Calculated properties

asymmetric CSL boundary of fcc Ir with an O interstitial, Σ75, 52.2°, (3 $\bar{4}$ 0)/(2 $\bar{1}$1 10), site ranked 42 of 132 from the most stable by a learned potential, 0.9 solute atoms per nm² by PBEsol + spin-orbit coupling + Landauer transport (remark: the same calculation in r2SCAN missed its lab check on pure metals' clean boundaries) -> additional specific resistance due to the solute 0.052 fΩ m², resistance-area product 0.664 fΩ m², average reflection probability R for electrons incident from the (3 $\bar{4}$ 0) grain 56.5 %, average reflection probability R for electrons incident from the (2 $\bar{1}$1 10) grain 56.0 %, Landauer G/A 0.8469 ×10¹⁵ S/m²
Mg at the (11-24)[1-100] symmetric tilt grain boundary in hcp Ru, substituting for Ru, 1.55 solute atoms per nm² by LAK + Landauer transport (remark: the same calculation in r2SCAN missed its lab check on pure metals' clean boundaries; may not be converged) -> additional specific resistance due to the solute -0.057 fΩ m², resistance-area product 0.692 fΩ m², average reflection probability R 55.0 %, Landauer G/A 0.7954 ×10¹⁵ S/m²
bcc W Σ3 (111)[1$\bar{1}$0] symmetric tilt GB with Ti at the boundary, substituting for W, 1.44 solute atoms per nm² by LAK + Landauer transport (remark: the same calculation in r2SCAN missed its lab check on pure metals' clean boundaries; the solute hardly binds there; the solute's site lies off the boundary plane; the functionals differ widely on the added resistance; may not be converged) -> additional specific resistance due to the solute -0.050 fΩ m², resistance-area product 1.63 fΩ m², average reflection probability R 54.5 %, Landauer G/A 0.3352 ×10¹⁵ S/m²
Zn at the Σ13 (510)[001] symmetric tilt grain boundary in fcc Cu, substituting for Cu, 1.02 solute atoms per nm² by PBEsol + Landauer transport (remark: the same calculation in r2SCAN missed its lab check on pure metals' clean boundaries; may not be converged) -> additional specific resistance due to the solute -0.005 fΩ m², resistance-area product 0.106 fΩ m², average reflection probability R 10.7 %, Landauer G/A 1.011 ×10¹⁵ S/m²
Zn substituting for Al at the Σ3 (111)[1$\bar{1}$0] symmetric tilt grain boundary in CsCl-type NiAl, 3.52 solute atoms per nm² by PBEsol + Landauer transport (remark: the same calculation in r2SCAN missed its lab check on pure metals' clean boundaries; the solute hardly binds there; the solute's site lies off the boundary plane; may not be converged) -> additional specific resistance due to the solute 0.084 fΩ m², resistance-area product 0.764 fΩ m², average reflection probability R 45.3 %, Landauer G/A 0.5926 ×10¹⁵ S/m²
Ru at the (221)[1$\bar{1}$0] Σ9 STGB of fcc Rh, substituting for Rh, 1.15 solute atoms per nm² by r²SCAN + Landauer transport (remark: this method missed its lab check on pure metals' clean boundaries; may not be converged) -> additional specific resistance due to the solute 0.018 fΩ m², resistance-area product 0.422 fΩ m², average reflection probability R 48.8 %, Landauer G/A 1.155 ×10¹⁵ S/m²